First-principles data

Task: estimate the r2SCAN result for SrPo6Te2 (space group P4/nmm, no. 129).
Answer: smallest eigenvalue of the plasma frequency tensor 0.02 eV, integrated solar absorptance A_sol of an optically flat surface 9 %, negative of the ratio of the real to the imaginary part of the permittivity at 350 nm 1.74, R at 350 nm 68 %, luminous transmittance in daylight (10 nm film) 38 % and reflectance contrast between polarisations at 350 nm 0 points

Q: What does HSE06 give for BaMg2F6 (space group P4/mmm, no. 123)?
A: The calculated smallest direct gap is 9.74 eV.